W3Te4S2 (P1); hybrid DFT (HSE06) (remark: doubtful: it includes the strain energy of another functional's geometry); energy of mixing from WS2 and WTe2 in the R3m structure 15.05 meV/atom